Simulation summary

N12 predicts that the (100) surface plane of CoPtCu (space group I4mm) (10.6 Å thick layer) has a DOS near EF (about ±0.2 eV) of 1.170 states/eV per atom, a DOS spin polarization near EF of -68.68 % and a maximum atom-resolved spin moment of 1.780 μB.
PBEsol gives the (11-20) surface plane of ZrCo₂P₂ (space group P-3m1) (5.4 Å thick layer) a DOS near EF (about ±0.2 eV) of 0.923 states/eV per atom.
r2SCAN gives Fe₅Pt₃PdNi (space group P4mm) a DOS near EF (about ±0.2 eV) of 0.666 states/eV per atom, a DOS spin polarization near EF of -59.28 % and a maximum atom-resolved spin moment of 3.267 μB.
r2SCAN gives the (10-10) surface plane of YRh₂Sn (space group P6₃/mmc) (3.8 Å thick layer) a DOS near EF (about ±0.2 eV) of 0.751 states/eV per atom.
HSEsol predicts that Ti4CuGa5 (space group P4/m) has a DOS near EF (about ±0.2 eV) of 0.445 states/eV per atom.
HSE06 gives MnRhTe (space group F-43m) a DOS near EF (about ±0.2 eV) of 0.327 states/eV per atom, a DOS spin polarization near EF of 51.24 % and a maximum atom-resolved spin moment of 4.316 μB.
HISS gives the (010) surface plane of Ni₃AgSn₃ (space group Cm) (10.2 Å thick layer) a DOS near EF (about ±0.2 eV) of 0.394 states/eV per atom.
LDA predicts that a (100) film of BaPdSn₃ (t ≈ 10 Å, outermost Pd atoms replaced with Au) (remark: doubtful) has a DOS near EF (about ±0.2 eV) of 0.358 states/eV per atom.
HISS gives the (11-20) surface plane of ThCd₂ (space group P6/mmm) (12.5 Å thick layer) (remark: doubtful) a DOS near EF (about ±0.2 eV) of 0.708 states/eV per atom.
optB88-vdW gives the (100) surface plane of Ir₂Pt (space group I4/mmm) (5.5 Å thick layer) a DOS near EF (about ±0.2 eV) of 1.649 states/eV per atom.
r2SCAN gives the (110) surface plane of Pd₅Ag₃ (space group Fmmm) (6.8 Å thick layer) (remark: doubtful) a DOS near EF (about ±0.2 eV) of 0.796 states/eV per atom.
r2SCAN-L gives Sc₅Ru₄Rh (space group P4/mmm) a DOS near EF (about ±0.2 eV) of 0.725 states/eV per atom.
HSE06 predicts that the (110) surface plane of Y₃Cu₄Zn₂ (space group C2/m) (7.8 Å thick layer) has a DOS near EF (about ±0.2 eV) of 0.658 states/eV per atom.
r2SCAN gives the (11-20) surface plane of Y₃Bi₂S (space group P-3m1) (8.4 Å thick layer) a DOS near EF (about ±0.2 eV) of 0.356 states/eV per atom.
r2SCAN predicts that the (11-20) surface plane of HfInSe₂ (space group R3m) (5.4 Å thick layer) has a DOS near EF (about ±0.2 eV) of 0.296 states/eV per atom.
r2SCAN predicts that the (100) surface plane of TiPt₈ (space group I4/mmm) (8.3 Å thick layer) has a DOS near EF (about ±0.2 eV) of 1.128 states/eV per atom.
PBEsol gives a (101) film of BaMgAu (around 12 Å in thickness, indices relative to the ordered structure's axes) a DOS near EF (about ±0.2 eV) of 0.768 states/eV per atom.
r2SCAN+SOC predicts that Pd3Au3Cu2 (space group Immm) has a DOS near EF (about ±0.2 eV) of 0.286 states/eV per atom.
HSEsol+SOC predicts that the (10-10) surface plane of YSc₂S₃ (space group P-3m1) (9.6 Å thick layer) has a DOS near EF (about ±0.2 eV) of 0.402 states/eV per atom.
PBEsol predicts that a (110) film of Ir2Co (about 9 Å thick ({100} on the underlying cubic axes), with Fe for the outermost Co) has a DOS near EF (about ±0.2 eV) of 1.322 states/eV per atom, a DOS spin polarization near EF of -10.03 % and a maximum atom-resolved spin moment of 2.628 μB.
r2SCAN predicts that Ti₃CoZn₂ (space group P4/mmm) has a DOS near EF (about ±0.2 eV) of 0.714 states/eV per atom.
LDA gives a sheet of NiSeS (space group R-3m) (2-layer slab) a DOS near EF (about ±0.2 eV) of 0.484 states/eV per atom.
HSE06 gives the (110) surface plane of Ca₈RhAg₂ (space group C2/m) (10.0 Å thick layer) a DOS near EF (about ±0.2 eV) of 0.566 states/eV per atom.
r2SCAN+D3(BJ)-ATM predicts that the (11-20) surface plane of VMoN₂ (space group P-6m2) (7.0 Å thick layer) has a DOS near EF (about ±0.2 eV) of 0.531 states/eV per atom.
HSE06 gives the (100) surface plane of Pt₄Zn₃Ga (space group I4/mmm) (8.0 Å thick layer) a DOS near EF (about ±0.2 eV) of 0.250 states/eV per atom.
GAM gives the (110) surface plane of AgBi₂F₈ (space group C2/m) (3.5 Å thick layer) a DOS near EF (about ±0.2 eV) of 0.406 states/eV per atom.
HSE06 predicts that WMoC (space group P-3m1) has a DOS near EF (about ±0.2 eV) of 0.387 states/eV per atom.
WC predicts that the (010) surface plane of RhNi₃Si₂ (space group Pmc2₁) (13.8 Å thick layer) has a DOS near EF (about ±0.2 eV) of 0.319 states/eV per atom.
rMS-RPBEl gives ScHfCuGa (space group F-43m) a DOS near EF (about ±0.2 eV) of 0.981 states/eV per atom, a mean Fermi speed of 2.036 10⁵ m/s and a maximum atom-resolved spin moment of 0.000 μB.
HSEsol+SOC gives the (110) surface plane of RuPdAs (space group F-43m) (6.1 Å thick layer) a DOS near EF (about ±0.2 eV) of 0.365 states/eV per atom.
rVV10 predicts that Ta2Te3 (space group P21/m) has a DOS near EF (about ±0.2 eV) of 0.387 states/eV per atom, a G_VRH of 22.47 GPa, a modulus of elasticity (Hill average) of 56.60 GPa and a Poisson's ratio (Hill) of 0.259.
r2SCAN gives the (100) surface plane of YZn₂Ga₂ (space group I4/mmm) (10.1 Å thick layer) (remark: doubtful) a DOS near EF (about ±0.2 eV) of 0.493 states/eV per atom.